Computed values

[optPBE-vdW] BiRu2O6 [P-31m, No. 162], neutral missing ruthenium atom, 27-atom cell: density of states within about 0.4 eV of the Fermi level = 0.650 states/eV per atom
[DFT (r2SCAN)] Al3Ru8Ti5 [P2/m, No. 10], substitutional gallium on the aluminum site (site 2 of 2), 1 in 6: density of states within about 0.4 eV of the Fermi level = 0.403 states/eV per atom
[hybrid DFT (HSE06)] Mn2EuAs2 [P-3m1, No. 164]: density of states within about 0.4 eV of the Fermi level = 0.097 states/eV per atom, largest spin moment on one atom = 6.875 μB
[DFT-PBEsol] Au2CuSn3 [P312], neutral Cu vacancy, 36-atom cell: density of states within about 0.4 eV of the Fermi level = 0.386 states/eV per atom
[hybrid DFT (HSE06)] W7MoN8 [P2]: density of states within about 0.4 eV of the Fermi level = 0.421 states/eV per atom
[rSCAN] paramontroseite VO2 [Pnma], Mn substituting for V, 25% Mn: density of states within about 0.4 eV of the Fermi level = 0.319 states/eV per atom, spin polarisation near the Fermi level = 97.66 %, net spin moment of the cell = 6 μB, largest spin moment on one atom = 3.015 μB
[DFT (r2SCAN)] La2Au3CuAl4 [P-4m2]: density of states within about 0.4 eV of the Fermi level = 0.504 states/eV per atom
[DFT (r2SCAN)] PtCo4Ti [F-43m, No. 216], substitutional rhodium on the cobalt site, 1 in 16 (remark: doubtful): density of states within about 0.4 eV of the Fermi level = 0.974 states/eV per atom, spin polarisation near the Fermi level = -56.35 %, net spin moment of the cell = 24.67 μB, largest spin moment on one atom = 1.910 μB
[DFT (r2SCAN)] hcp metallic silver, nickel substitutional, 1 in 36: density of states within about 0.4 eV of the Fermi level = 0.324 states/eV per atom
[r2SCAN+rVV10] Sn3CuO4, P substituting for O (next to 4 Sn) in a sheet, 1 in 16: density of states within about 0.4 eV of the Fermi level = 0.323 states/eV per atom
[DFT-PBEsol] NbNiPt [Pmmn]: density of states within about 0.4 eV of the Fermi level = 0.683 states/eV per atom
[HISS] Nb7Ta [I4/mmm, No. 139]: density of states within about 0.4 eV of the Fermi level = 1.161 states/eV per atom